DFT results

When EuAg (Pnma) is calculated with r2SCAN, the calculated band-gap energy is 0.0 eV.
When Rb2KNaCl4 (Imma) is calculated with r2SCAN+rVV10, the mean atoms-in-molecules (AIM) charge on Rb is 0.84 e, the mean atoms-in-molecules (AIM) charge on K is 0.84 e, the mean atoms-in-molecules (AIM) charge on Na is 0.90 e and the mean atoms-in-molecules (AIM) charge on Cl is -0.86 e.
We ran r2SCAN on Hg$_{3}$ZrS$_{2}$F$_{6}$ (P$\bar{3}$m1) and found that its EFG V$_{zz}$ (Zr) is 1.69 ×10²¹ V/m², its zirconium electric field gradient (EFG) asymmetry parameter is 0.00, its magnitude of the Zr quadrupole coupling constant is 7.20 MHz, its highest ν$_{NQR}$(Zr) is 2.16 MHz, its EFG V$_{zz}$ (S) is -5.67 ×10²¹ V/m² and its sulfur electric field gradient (EFG) asymmetry parameter is 0.00.
When Bi$_{4}$O$_{5}$I$_{2}$ (P2$_{1}$) is calculated with r2SCAN, the average QTAIM atomic volume of Bi is 21.0 Å3, the average QTAIM atomic volume of O is 13.8 Å3 and the average QTAIM atomic volume of I is 45.3 Å3.
When Tl$_{2}$CuVCl$_{6}$ (P$\bar{3}$m1) is calculated with r2SCAN+U+rVV10, the abs(m$_{spin}$) on V (SOC) is 1.80 Bohr magnetons and the net spin magnetic moment including spin–orbit interaction is 2.00 μB per formula unit.
We ran r2SCAN on HfCr2 (P63/mmc) and found that its Hf 5d orbital occupancy per atom is 3.0, its centre of gravity of the occupied Hf 5d states with respect to the Fermi energy is -1.75 eV, its Cr 3d orbital occupancy per atom is 5.1 and its centre of gravity of the occupied Cr 3d states with respect to the Fermi energy is -1.67 eV.
We ran r2SCAN+U on TmVO$_{3}$ (Pnma) and found that its K$_{0}$ is 208 GPa.
When Ni3AuN (Pm-3m) is calculated with r2SCAN, the unscreened free-electron (Drude) plasma energy is 4.17 eV, the solar absorptance of an opaque sample is 47 %, the luminous transmittance T$_{lum}$ for a 10 nm thin film is 39 % and the average interband ε₂ between 800 and 2500 nm is 30.
When Rh$_{5}$IrB$_{4}$ (C2/m) is calculated with r2SCAN, the mean atomic volume is 11 Å³ per atom.
When Fe5Co (P-3m1) is calculated with r2SCAN, the Fe 3d orbital occupancy per atom is 6.8, the centre of gravity of the occupied Fe 3d states with respect to the Fermi energy is -2.38 eV, the Co 3d orbital occupancy per atom is 7.8 and the centre of gravity of the occupied Co 3d states with respect to the Fermi energy is -2.52 eV.
We ran r2SCAN on MgNi2Sn (Fm-3m) and found that its reflection dip wavelength λ$_{dip}$ is 580 nm and its R$_{min}$ at the reflectivity dip is 36 %.
When La$_{2}$IrO$_{6}$ (P2$_{1}$/c) is calculated with r2SCAN, the G is 38.0 GPa, the elastic modulus is 98.6 GPa, the ν is 0.30, the crystal density is 7.12 g cm⁻³, the B is 76.3 GPa and the elastic anisotropy index Aᵁ is 0.67.